DFT (PBEsol) predicts that ZnSiN2 (R3m) has a reciprocal of the direction-averaged inverse hole effective mass of 0.575 m₀, a G_VRH of 93.12 GPa, a Hill-averaged Young's modulus of 239.3 GPa, an elastic stiffness c11 of 336.0 GPa and an elastic stiffness c12 of 122.5 GPa.